DFT results

cubic In2O3, Al_In-Al_In pair, charge +1, spin 1/2, on the In site with 6 O at a mean 2.18 Å and the In site with 6 O at a mean 2.19 Å, about C1 symmetry, nucleus: In with 6 O at 2.13 to 2.25 Å, 3.88 Å from the atom with the most spin
functional: DD-PBE0 on HSE06 geometries
remark: the isotropic part lacks core polarization
isotropic part of the ¹¹⁵In hyperfine interaction: -49.6 MHz
¹¹⁵In anisotropic HF coupling A_aniso (A∥ = A_iso + 2A_aniso): 1.86 MHz